According to HSE06 on r²SCAN geometries, a Ga atom (bonded to 4 O; to 5 O without the defect; 2.58 Å from the defect) at an O vacancy with one H 2.0 Å away (charge -1; as H on metal; the missing O was bonded to 1 In and 2 Ga; the metals nearest to the vacant site are In at 1.5 Å, Ga at 2.0 Å, Ga at 2.6 Å, Zn at 3.3 Å and Ga at 3.4 Å) in amorphous In-Ga-Zn oxide (In:Ga:Zn = 2:3:1) (remark: such values missed their lab check; a learned potential made the glass; it may ionize in a larger cell; metals trap two of the electrons, and in HSE06 such forms are almost never as stable as charge +1) has a ⁷¹Ga NMR quadrupolar coupling parameter C_Q of 17.0 MHz.

According to ωB97X-D3(BJ), the transition state of the gas-phase silylation Pt(CH3)3Cp + SiH4 → Pt(SiH3)(CH3)2Cp + CH4 (step 1 of 2 along the singlet reaction coordinate) has an absolute frequency of the imaginary mode of 45 cm-1, a d(Pt–H) of the additional bond between the reactants of 1.62 angstrom, a Mayer bond order of the additional Pt–H bond between the two reactants of 0.47, a d(C–Si) of the additional bond between the reactants of 2.72 angstrom, a Mayer bond order of the additional C–Si bond between the two reactants of 0.17 and a sum of Hirshfeld charges on the atoms of the first reactant of 0.00 e.

At the RPBE//rev-vdW-DF2 level, the reaction PO* → O* + P* on Pt(111) (remark: not checked against measurements) shows a ΔrE for separately adsorbed species of 1.38 eV.

According to harmonic transition-state theory on optB88-vdW//rev-vdW-DF2, the surface reaction Ir(cyclo[C(CHCH3)CHCHCHCH])(cod)(ads) → Ir(cod)(ads) + cyclo[C(CHCH3)CHCHCHCH](ads) on Ir(111) (cod: 1,5-cyclooctadiene) (remark: the same calculation in rev-vdW-DF2 missed its lab check on barriers; an adsorbate's ring lies on the surface, and has nearly left its metal) has a log10 of the forward rate coefficient in s⁻¹ at 200 °C of 10.2, a log10 of the forward rate coefficient in s⁻¹ at 300 °C of 10.8 and a log10 of the forward rate coefficient in s⁻¹ at 400 °C of 11.2.

According to ωB97M-V/SMD//B3LYP-D4, the aqueous cleavage of the Si-H bond of Si(GeH3)3-H (a cluster model of SiGe) by water (helped by NH3) (3 further explicit waters, etchant at 1 mol/L, associative path) (remark: this method missed its lab check) has an activation free energy at 25 °C (largest rise from the reactants or any earlier minimum) of 108.3 kJ mol⁻¹, a log10 of the per-bond transition state theory rate in s⁻¹ at 25 °C in 1 M etchant of -6.2 and a base-10 logarithm of the second-order rate constant per bond in L/(mol·s) from the Eyring equation at 25 °C and infinite dilution of -6.2.

At the harmonic transition-state theory on rev-vdW-DF2 level, the reaction iPr-amd* → CH3CH(CH3)NC(CH3)NC(CH3)CH3* + H* on Al-terminated Ni2Al3(10-11) (iPr-amd: N,N'-diisopropylacetamidinate) (remark: this method missed its lab check on barriers) shows a log10 of the forward rate coefficient in s⁻¹ at 200 °C of 2.4, a log10 of the forward rate coefficient in s⁻¹ at 300 °C of 4.0, a log10 of the forward rate coefficient in s⁻¹ at 400 °C of 5.1 and a base-10 logarithm of the per-site reverse rate constant in s⁻¹ at 300 °C and unit coverages of 1.8.

According to rev-vdW-DF2, the band of the umbrella of CH3 bonded to two Al (one mode per cell) at the reacting site after the step O-SiMe3* + Al2Me6 → O-Al2Me5* + SiMe4 (earlier: SiMe3(NMe2) binds at O-H and loses NMe2 as HNMe2) on α-cristobalite SiO2(101) with 4.9 single silanols per nm² (1.6 nm² cell) (remark: not checked against measurements; the product may have lower forms) has a per-cell infrared absorption intensity for light polarized normal to the surface of 0.4 km/mol.

At the r2SCAN level, Ru at the coincidence interface of Ir(111) with TiN(001) (substituting on the most compressed Ir site, one solute atom per 1.02 nm², matched at 16:11 surface cells, rotated by 4.3°, TiN strained by 3.6% and 0.3%) (remark: not checked against measurements; an idealized interface, with no sites tried inside the TiN) shows a segregation energy ΔE_seg from a bulk Ir substitutional site (negative if bound) of 0.01 eV.

According to HSE06, C on N's site next to Ga on Al's site in wurtzite AlN [P63mc] (in its lowest form at each charge) (remark: its two charges lie on unlike sites or axes; not checked against measurements) has a (0/-) CTL above the VBM of 1.65 eV, a pressure coefficient of the energy separation from the VBM up to the (0/-1) level of 4 meV/GPa and a ∂(E_CBM − ε(0/-1))/∂P of 40 meV/GPa.

At the r²SCAN with HSE06 band edges level, interstitial Si in α-quartz GeO2 [P3121] (in the growth that favours it most, with chemical potentials relative to the elements of -3.78 eV for Si) (remark: a lower state may be missing; an unsure finite-size correction; the guest may have taken a host atom's site; not checked against measurements) shows a ΔEf(q = +2) with the Fermi energy at the VBM of -3.95 eV and a midgap formation energy of 1.53 eV.

According to binary-encounter-Bethe (BEB) theory on Hartree-Fock orbitals with an ωB97M-V threshold, gaseous ScEt2(NH2) (name: amidodiethylscandium) (remark: not checked against measurements) has a total electron-impact ionization cross section at 70 eV of 17.9 Å², a total electron-impact ionization cross section at 100 eV of 17.4 Å², a total electron-impact ionization cross section at 200 eV of 13.7 Å², a total electron-impact ionization cross section at 500 eV of 8.01 Å² and a total electron-impact ionization cross section at 1000 eV of 4.85 Å².

At the r2SCAN level, As on O's site in wurtzite ZnO [P63mc] (net spin 1 μB at charge +2 and 2 μB at charge +1, in a metastable form at charge +2) (remark: one charge is never the lowest (negative U); one charge would lose its carrier to a band; from an extrapolated curve; such values missed their lab check) shows a Franck–Condon shift dFC in charge state +2, from the geometry of charge state +1 of 0.36 eV and a Huang–Rhys factor in charge state +2, starting from the geometry of charge state +1 of 12.